compound  symmetry  system  functional  remark  result
bare 2×2 adatom–rest-atom reconstructed (111) face of Si  -  C atom (in C2H6Al; bonded to 3 H and Al; one of 2 alike) of reacted AlMe3 (split into C2H6Al (on Si) and CH3 (on Si)), coverage 0.65 per nm²  r2SCAN on r2SCAN+rVV10 geometries  the real surface's full reconstruction is left out; other products may be lower  Bader charge of C (ground state) -0.65 e; Bader charge of C (with the core hole, counting its charge) -1.34 e; adsorbate's gain of Bader electrons with the core hole (which overstates the charge transfer) 0.25; range of the initial-state C 1s shifts over the like atoms (highest less lowest) 0.07 eV
GaAs  -  Ga-on-As antisite defect paired with Si on the As site (GaAs–SiAs), charge 0, spin 1/2, about C1 symmetry, nucleus: Ga with 3 Ga at 2.39 to 2.52 Å, part of the defect and with the most spin  DD-PBE0 on HSE06 geometries  sensitive to the k-mesh; rough, as it's sensitive to the k-mesh; the isotropic part lacks core polarization  isotropic ⁶⁹Ga hyperfine coupling a -67.7 MHz; axial ⁶⁹Ga hyperfine coupling b (A∥ = a + 2b) 67.6 MHz
the aqueous cleavage of the Si-C bond of SiF3-CH2F (a cluster model of a low-k film, as made or after a plasma) by HF  -  3 further explicit waters, etchant at 1 mol/L, associative path  DLPNO-CCSD(T)/CBS//B3LYP-D4 plus ωB97M-V/SMD solvation  this method missed its lab check; the change with temperature is unreliable  log10 of the Eyring rate per bond in s⁻¹ (80 °C, 1 mol/L of etchant) -8.7
a-Ta₂O₅ with OH coverage of 4.7 nm⁻²  -  C atom (in C4H12N2Ti; bonded to 3 H and N; one of 4 alike) of the adsorbed product of the step O-H* + O-Ti(NMe2)3* → (O)2Ti(NMe2)2* + HNMe2 (earlier: Ti(NMe2)4 binds at O-H and loses NMe2 as HNMe2), coverage 0.79 per nm²  HSE06 ΔSCF on r2SCAN+rVV10 geometries  its lab check passed, but had no case like this; one small patch, and a learned potential made the glass; the surface is metastable, as it has a lower form; the product may have lower forms  core-level C 1s binding energy (from the vacuum level of the adsorbate-free surface, calibrated to one measured line) 290.01 eV
gaseous c-C4H6F2  -  name: 1,1-difluorocyclobutane  binary-encounter-Bethe (BEB) theory on G0W0 levels//ωB97X-D3(BJ)  not checked against measurements  total electron-impact ionization cross section at 100 eV 11.6 Å²; total electron-impact ionization cross section at 200 eV 9.84 Å²; total electron-impact ionization cross section at 500 eV 6.09 Å²; total electron-impact ionization cross section at 1000 eV 3.77 Å²
amorphous HfSiO4  -  reaction Hf-O + H2S → Hf-SH + H-O of one molecule with one Hf-O bond, at one 1.97 Å bond picked for a low product, with the attacked Hf bonded to 6 O, and the leaving O to 2 Hf at an angle of 107° to the bond  r2SCAN+rVV10  this method missed its lab check on reaction energies; a learned potential made the glass; other bonds change too; the search is unsure in glasses with a metal; the attacked bond doesn't fully break  reaction energy (from the free gas and the empty glass, negative if favourable) -1.15 eV
epitaxial Al₀.₂₅Ga₀.₇₅N constrained to the in-plane lattice of its GaN(0001) substrate  -  N atom (bonded to 4 Ga at 1.93 to 1.97 Å; 3.2 Å from the defect's centre; 6.2 Å into the GaN from the interface at the N face (000-1) of GaN) at an N vacancy (charge +1; 6.2 Å into the GaN from the interface at the N face (000-1) of GaN) in a stack  PBEsol ΔSCF on HSE06 geometries  atoms' shifts narrowly missed their lab check; one small model of the interface; the alloy is an ordered stand-in  core-level N 1s binding-energy shift (relative to the same atom without the defect) 0.36 eV; initial-state part of the N 1s shift (relative to the same atom without the defect) 0.45 eV; final-state (screening) part of the N 1s shift (relative to the same atom without the defect) -0.09 eV
gaseous Fe(CO)3(py)  -  name: tricarbonyl(pyridine)iron  binary-encounter-Bethe (BEB) theory on Hartree-Fock orbitals with an ωB97M-V threshold  not checked against measurements  peak total electron-impact ionization cross section 21.8 Å²; electron energy at the peak of the ionization cross section 90 eV
an adlayer of CH on Ir(100)  -  1.19 nm² cell  optB88-vdW//rev-vdW-DF2  the surface itself rearranges; a forced packing, past saturation  mean formation energy per adsorbate (14.3 per nm², against CH4(g) and H2(g)) 1.37 eV
AlN  P63mc  Ni on Al's site at the threading mixed (a+c) dislocation, Burgers vector 1/3⟨11-23⟩, line along [0001], glide plane (1-100), lowest core structure found, one defect per 10.0 Å of line  r2SCAN  -  distance from Ni to its nearest atom (at the core, charge -1) 1.89 Å; Löwdin charge of Ni (at the core, charge -1) 1.12 e; Hirshfeld moment of Ni (at the core, charge -1) 1.38 μB; distance of its best site from the core's centre (charge -1) 4.3 Å; excess Voronoi volume of its best site in the clean core (charge -1) 6.3 %
interstitially incorporated Sb in amorphous Zr₄₁Si₁₁N₄₈  -  relaxed from the largest voids, mean over sites  r2SCAN  not checked against measurements; a learned potential made the glass  solution energy (against bulk Sb) 0.78 eV
gas-phase TS for protolytic formation of SiCl₃N(CH₃)₂ from SiHCl₂N(CH₃)₂ and HCl with release of H₂  -  singlet path  ωB97X-D3(BJ)  -  H-H distance (forming bond) 0.90 Å; H-H Mayer bond order (forming bond) 0.48
β-Si3N4(0001) with 6.0 NH2 and 6.0 NH per nm²  -  band of the Si-N stretch of NH2 bonded to Si (the higher in wavenumber of 2 such; 2 modes per cell) at the reacting site after the step N-H* + Hf(NMe2)4 → N-Hf(NMe2)3* + HNMe2, 1.5 nm² cell  PBEsol  not checked against measurements; the product may have lower forms  infrared intensity (per cell, field normal to the surface) 12 km/mol
reaction HfHCp(NH)Cl* → HfHCp(NH)* + Cl* on Hf/N-terminated HfN(100)  -  -  harmonic transition-state theory on optB88-vdW//rev-vdW-DF2  the same calculation in rev-vdW-DF2 missed its lab check on barriers  log10 of the forward rate constant in s⁻¹ (200 °C) 10.0; log10 of the forward rate constant in s⁻¹ (300 °C) 10.4; log10 of the forward rate constant in s⁻¹ (400 °C) 10.7; log10 of the backward rate constant in s⁻¹ (300 °C, per site at unit coverages) 9.5
tetragonal MgZnSe₂  P4̄m2  Ga on the Zn site (GaZn), an ordered alloy  DD-RSH-CAM  -  distance from the Ga atom to its nearest neighbour, Se (charge +1) 2.42 Å; displacement of the Ga atom from the lattice site (charge +1) 0.00 Å; distance from the Ga atom to its nearest neighbour, Se (charge -1) 2.57 Å; displacement of the Ga atom from the lattice site (charge -1) 1.58 Å
amorphous multicomponent oxide with In, Ga and Zn cations in a mole ratio of 2:1:3  -  Zn atom (bonded to 4 O; 2.55 Å from the defect) (the lower in coupling of 2 such) at interstitial H (charge -1; as a hydroxyl; nearest metals Zn at 2.6 Å, Zn at 2.6 Å, In at 2.6 Å, In at 2.8 Å and In at 2.8 Å)  LAK on r2SCAN geometries  such values missed their lab check; a learned potential made the glass; it may ionize in a larger cell; metals trap two of the electrons, and in HSE06 such forms are almost never as stable as charge +1; includes a lasting rearrangement of the glass; the sign means little, as η is near 1  quadrupole coupling C_Q of ⁶⁷Zn -13.4 MHz